Computed values

Compound & Symmetry & System & Method & Remark & Result \\
\hline
corundum (alumina) & - & nearest-neighbor C(O)–N(O) pair, charge 0, C1 symmetry, atom: the defect's C, with 1 N and 4 Al as neighbours & r²SCAN & - & on-site force constant (stiffest axis, with all other atoms held) 32.7 eV/Å²; on-site force constant (middle axis, with all other atoms held) 18.8 eV/Å²; on-site force constant (softest axis, with all other atoms held) 13.5 eV/Å² \\
H₂O* → OH* + H* on acac-precovered Ir(211) (1.6 acac/nm²) & - & 1.82 nm² cell, acac: acetylacetonate & RPBE//rev-vdW-DF2 & the layer has a lower arrangement that the search missed; counts from the reactant's rearranged layer; the top may be too high, as its layer is in a higher form than the reactant's; the search may have missed a lower arrangement of the layer & reverse activation barrier from the separately adsorbed products 1.55 eV \\
amorphous In-Zn-O with In:Zn = 1:3 & - & In atom (bonded to 6 O; 3.16 Å from the defect) at interstitial H (charge -1; as H on metal; nearest metals Zn at 1.6 Å, In at 1.9 Å, Zn at 2.7 Å, Zn at 3.0 Å and Zn at 3.1 Å) & LAK on r2SCAN geometries & such values missed their lab check, which had only other elements; a learned potential made the glass; usually not the lowest form at this charge; the sign means little, as η is near 1 & quadrupole coupling C_Q of ¹¹⁵In -199 MHz \\
reaction Ru(cod)(CO)3* + O* → Ru(cyclo[CCH2CH2CHCHCH2CH2CH])(CO)3* + OH* on Ru(0001) precovered with 7.5 O per nm² & - & 1.59 nm² cell, cod: 1,5-cyclooctadiene & RPBE//rev-vdW-DF2 & the clean surface's cell may differ in width; the clean surface's value is doubtful & energy of the transition state less that on the clean surface, both relative to the gas 1.83 eV \\
the aqueous cleavage of the Si-O bond of SiF-O at a corner of the prism Si6O9, on the edge between its two triangles, whose other corners bear H (a cluster model of SiO2) by HF & - & 3 further explicit waters, etchant at 1 mol/L, associative path & ωB97M-V/C-PCM//B3LYP-D4 & this method missed its lab check; in ωB97M-V/SMD it lies below a neighboring minimum, so is no barrier from that side & Gibbs energy of the third transition state relative to the separated reactants (H transfer, 25 °C) 59.7 kJ/mol \\
the gas-phase ligand exchange Ti(N(CH3)2)2Cl2 + Si2H6 → TiH(N(CH3)2)2Cl + SiH3SiH2Cl & - & - & PW6B95-D3(BJ)//ωB97X-D3(BJ) & not checked against measurements & reaction enthalpy at 298 K 108.6 kJ/mol \\
Si₂Ge≡Ge• centre near the SiO₂/relaxed Si₀.₅Ge₀.₅(001) interface & - & 0.5 Å into the Si0.5Ge0.5 from interface 2, total charge 0, reaction: Ge• + HF → Ge-F + H & LC-ωPBE & one path at one site in one model; not checked against measurements & reaction energy from separated reactants to separated products 0.99 eV \\
w-aluminum nitride & - & nearest-neighbor O(N)–Zn(Al) pair, charge +1, spin 1/2, about Cs symmetry, nucleus: O with 3 Al at 1.88 to 1.91 Å and 1 Zn at 2.15 Å, part of the defect, 3.34 Å from the atom with the most spin & PBEsol on HSE06 geometries & - & isotropic ¹⁷O hyperfine coupling a 1.20 MHz; axial ¹⁷O hyperfine coupling b (A∥ = a + 2b) -0.64 MHz; quadrupole coupling eQVzz/h of ¹⁷O 0.70 MHz; net spin on the atom (in its Voronoi cell) 0.002 electrons \\
Al₄Sb₃As & P4̄3m & point defect K(Al), chemically ordered alloy & r2SCAN+rVV10 with HSE06 band edges & spin-orbit coupling matters here, and is left out & transition level above valence band (0/-1) 0.51 eV; transition level below conduction band (0/-1) 0.91 eV; transition level above valence band (-1/-2) 0.93 eV; transition level below conduction band (-1/-2) 0.49 eV \\
clean Si(100)-p(2×2) buckled-dimer surface after addition of 3.4 HBr per nm² & - & recoil ejection of H from the surface, H knocked outward at 0° to the surface normal, starting 0.62 Å below the highest atom, 1 H-Si bond to the substrate, 1.18 nm² supercell at 0 K & r2SCAN molecular dynamics & not checked against measurements & outward kinetic energy left to the H once it has escaped (estimated after a recoil of 3.719 eV) 0.09 eV; outward kinetic energy left to the H once it has escaped (estimated after a recoil of 5.224 eV) 1.65 eV \\
fluorinated (1̄11) facet of m-HfO₂ (θ_F = 18.3 nm⁻²) & - & surface Hf atom (bonded to 4 F and 4 O; 2.2 Å below the adsorbate-free surface's top heavy atom) beside intact adsorbed SiHMe3, surface coverage 0.76 nm⁻² & r2SCAN on r2SCAN+rVV10 geometries & the surface is metastable, as it has a lower form; a bond of the surface opens & Bader charge of Hf (ground state) 2.73 e; Bader charge of Hf (with the core hole, counting its charge) 2.92 e \\
the transition state of the gas-phase ligand exchange SiBr4 + SiH(CH3)3 → SiHBr3 + SiBr(CH3)3 & - & singlet path & ωB97X-D3(BJ) & - & Si-Br distance (breaking bond) 2.48 Å; Si-Br Mayer bond order (breaking bond) 0.73; Si-H distance (breaking bond) 1.77 Å; Si-H Mayer bond order (breaking bond) 0.31; Si-H distance (forming bond) 1.53 Å; Si-H Mayer bond order (forming bond) 0.61 \\
hydroxyl-terminated bixbyite In₂O₃(111) with 3.4 bridging OH groups per square nanometer & - & C atom (in C4H10Ga; bonded to 3 H and C; one of 2 alike) of the adsorbed product of the step O-H* + GaEt3 → O-GaEt2* + C2H6, surface coverage 0.56 nm⁻² & HSE06 ΔSCF on r2SCAN+rVV10 geometries & not checked against measurements; the product may have lower forms & core-level C 1s binding-energy shift (relative to C bonded to 3 H and C in gaseous GaEt3) -1.53 eV \\
borophosphosilicate glass (Si₂₈B₆P₄O₇₅, B:P:Si = 3:2:14) & - & reaction Si-O + HBr → Si-Br + H-O of one molecule with one Si-O bond, lowest value found among bonds of this type & rev-vdW-DF2 on r2SCAN+rVV10 geometries & the same calculation in r2SCAN+rVV10 missed its lab check on reaction energies; the glass is a bond-switching model & reaction energy (from the free gas and the empty glass, negative if favourable) -0.04 eV \\
ZnTe (F-43m) with Cl on 6.25% of the Te sites (1.1×10²¹ cm⁻³) & - & periodic array of neutral dopants, at the undoped r2SCAN+rVV10 lattice, no spin-orbit coupling & HSE06 on r2SCAN geometries & this method missed its lab check & rise of the absorption edge (undoped host with as many electrons in rigid bands) 0.815 eV; optical effective mass (undoped host with as many electrons in rigid bands) 0.276 m_e; unscreened plasma energy (undoped host with as many electrons in rigid bands) 2.35 eV \\
single Ru adatom on Cu(100) covered by one pseudomorphic Zn layer & - & - & transition-state theory on RPBE with r2SCAN+rVV10's prefactor & not checked against measurements; the adatom is metastable, as it's lower once it enters or rearranges the surface; the adatom is partly embedded, or the surface buckles under it; probably depends on the cell's size; functionals disagree on its spin; the added element's arrangement is assumed; the prefactor is assumed, and may be tenfold off & rate per path of exchange with a surface atom (25 °C) 270000 s⁻¹; rate per path of exchange with a surface atom (100 °C) 7.2e+06 s⁻¹; rate per path of exchange with a surface atom (250 °C) 3.1e+08 s⁻¹; rate per path of exchange with a surface atom (400 °C) 2.5e+09 s⁻¹ \\
O₂ interstitial in amorphous Ga-Zn oxide with a cation ratio of Ga:Zn = 5:1 & - & charge -1, as a superoxide ion, with O bonded to Ga at 2.13 Å, and O bonded to Ga at 2.04 Å, Ga at 2.18 Å & r²SCAN & a learned potential made the glass & O-O bond length 1.326 Å; highest harmonic wavenumber of the defect's atoms, with the host held 1168 cm-1; mean Bader charge of that O -0.41 e \\
clean platinum (111) surface & - & ordered monolayer of the sulfonic acid C4H10O3S (R-SO3H → RSO3* + ½ H2, R = butyl), 5 × 10¹⁴ molecules/cm², 1 per cell & rev-vdW-DF2 & not checked against measurements & work function of the uncoated surface 5.99 eV \\
HfZrO4 & Pc & Al on Hf's site next to Ga on Hf's site, polar orthorhombic phase, Hf and Zr in alternate (001) planes, charge -1, spin 1/2, about C1 symmetry, nucleus: O with 1 Al at 1.85 Å and 1 Zr at 2.22 Å, with the most spin & HSE & this charge is never the stable one & isotropic ¹⁷O hyperfine coupling a -48.2 MHz; axial ¹⁷O hyperfine coupling b (A∥ = a + 2b) -113 MHz; quadrupole coupling eQVzz/h of ¹⁷O -12.0 MHz; field-gradient asymmetry η 0.50; net spin on the atom (in its Voronoi cell) 0.727 electrons; net s spin on the atom (in its PAW sphere) 0.011 electrons \\
a-Ga₂O₃ & - & defect-free, melt-quenched sample 6 & HSE06 ΔSCF on r2SCAN geometries & such values missed their lab check; a learned potential made the glass & change in the mean binding-energy difference O 1s less Ga 2p (relative to crystalline β-Ga2O3) -0.03 eV \\
Pca2₁ Hf₀.₅Zr₀.₅O₂ with Ba on 6.25% and Nb on 12.5% of the cation sites & - & fully relaxed, one Hf₁₃Zr₁₃Nb₄Ba₂O₆₄ special quasirandom structure (SQS), single-domain, x_1 along the long axis and x_3 along P, with P referenced to fluorite & GGA-PBEsol & not checked against measurements & elastic constant C44 79 GPa; elastic constant C55 73 GPa; elastic constant C66 100 GPa \\
BN & F-43m & Mn on B's site, net spin 2 μB at charge +2 and 1 μB at charge +1 & DD-r2SCAN & such values missed their lab check & vertical emission energy if radiative (electron capture at charge +2) 5.53 eV; vertical photoionization energy (electron release from charge +1) 6.24 eV; vertical emission energy if radiative (hole capture at charge +1) 0.43 eV; vertical photoionization energy (hole release from charge +2) 1.15 eV \\
Ce:HfO₂ in the antipolar Pbca phase, 6.25 cation% Ce & - & epitaxially strained to the (001) plane of the polar phase at +3% biaxial strain, in its own lowest-energy orientation, single Hf₃₀Ce₂O₆₄ SQS & DFT-LDA & not checked against measurements & shortest edge of the pseudocubic cell 4.855 Å; middle edge of the pseudocubic cell 5.156 Å; longest edge of the pseudocubic cell 5.356 Å \\
cubic indium phosphide & F4̄3m & Zrᵢ migration, path: the lowest for long-range travel, charge +4 & r²SCAN & this method missed its lab check & lowest principal value of the saddle's elastic dipole less the ground state's orientation average (positive if it expands the crystal) -4.7 eV; middle principal value of the saddle's elastic dipole less the ground state's orientation average (positive if it expands the crystal) 3.7 eV; highest principal value of the saddle's elastic dipole less the ground state's orientation average (positive if it expands the crystal) 3.7 eV \\